{"formula": "TaPt₄S₁₀", "sg": "#12", "case": "-2% (100) biaxial strain", "xc": "PBE+D3(BJ)", "largest S–ligand distance in the first coordination shell [angstrom]": 2.478, "strain perpendicular to the (100) plane [%]": 1.911}